Computed values

1. rocksalt BaO (Fm3̄m), under biaxial strain of +2.4% in the (001) plane, other dimensions fixed: optB88-vdW calculated band gap 2.11 eV [experiment: unstrained BaO (rocksalt, Fm-3m): band gap 4.0 eV]
2. Li2AgAsS4 (I-42m), +1.5% biaxial strain in the (100) plane: DFT (r2SCAN) lowest optical phonon at the zone centre (negative if imaginary) 51.56 cm⁻¹, mean electronic relative permittivity 5.295, long-wavelength refractive index (mean over directions) 2.301
3. AlInO₆W (P312), under biaxial strain of +2% in the (101̄0) plane, other dimensions fixed: PBE0 calculated band gap 4.29 eV
4. CaMgS2 (P4/mmm): RPA@r²SCAN formation energy -2.09 eV per atom
5. AlCaGa₂Zn (F222): DFT (r2SCAN) lattice constant a 5.869 Å, lattice constant b 5.875 Å, lattice constant c 11.06 Å, density 4.734 g/cm³, mean distance to the nearest neighbour 2.655 Å, mean distance from Zn to its 8 nearest neighbours 2.758 Å
6. Cu₂MgS₄Si (I4̄2m): DFT (r2SCAN) elastic constant C33 101.0 GPa, elastic constant C44 44.50 GPa, Poisson's ratio (Hill average) 0.324, longitudinal speed of sound in a polycrystal 6.027 km/s, transverse speed of sound in a polycrystal 3.077 km/s, elastic Debye temperature 387.8 K
7. MgCd5Te6 (C222), +3% shear strain between [010] and [001]: r²SCAN+D3(BJ) energy relative to the unstrained cell 1.892 meV/atom, shear stress 0.588 GPa
8. Pd₅Ti₃ (P4/mmm): PET-MAD-S 1.6 (machine-learned potential) lowest optical phonon at the zone centre (negative if imaginary) 62.00 cm⁻¹